Simulation summary

bare Ru(0001) compared with AlN(0001) (0.75 ML NH2 and 0.25 ML NH3 on the top-layer Al sites), initial uptake of bis(ethylcyclopentadienyl)ruthenium with no inhibitor, precursor at 10 Pa / transition-state theory on optB88-vdW//r2SCAN+rVV10 (no better than guessing on published processes) (remark: r2SCAN+rVV10 missed its lab check on sticking probabilities; first steps on ideal surfaces, not a film's selectivity; this approach missed its lab check on selectivity; uptake on AlN may be too low; uptake on Ru(0001) may be too high) / log10 of the uptake rate on Ru(0001) over that on AlN (150 °C): 32.4 / log10 of the uptake rate on Ru(0001) over that on AlN (250 °C): 27.1 / log10 of the uptake rate on Ru(0001) over that on AlN (350 °C): 23.4